Calculated properties

rhombohedral CS14 (#166), at 1.5 GPa
functional: r2SCAN+D3(BJ)
softest optical mode frequency at q = 0 (negative if unstable): 35.81 cm-1

rhombohedral Zn2KBO3Cl2 (#155), +1.5% biaxial strain in the (0001) plane, other dimensions held
functional: HSE06+BSE
electron–hole binding energy of the lowest direct excitonic state: 1.130 eV
lowest bright exciton energy: 4.768 eV
index of refraction n at a wavelength of 589 nm accounting for electron-hole attraction: 1.671

CaMg2P2 (P-3m1)
functional: PBEsol
isotropic shear modulus μ (Hill approximation): 43.51 GPa
E_VRH: 105.2 GPa
elastic stiffness constant C11: 121.9 GPa
elastic stiffness constant C12: 40.44 GPa
elastic stiffness constant C13: 30.44 GPa

tetragonal sodium magnesium tin selenide Na2MgSnSe4 (#82)
functional: HSE06
calculated lowest direct band-gap energy E_dir: 2.709 eV

K2N2F (C2/m)
functional: LDA
density of states within about 0.4 eV of the Fermi energy: 0.339 states/eV per atom

chalcopyrite GaCuTe2 (#122)
functional: PBEsol+U
calculated lowest direct band-gap energy E_dir: 0.577 eV
experimental value: band gap 1.2 eV (chalcopyrite, 300 K)

orthorhombic CdCu2SiSe2Te2 (#42)
functional: PBEsol
elastic Debye temperature θD: 231.9 K

rhombohedral AlAsTe2 (#160)
functional: LDA
density of states within about 0.2 eV of the Fermi energy: 0.339 states/eV per atom
average Fermi velocity: 6.848 10⁵ m/s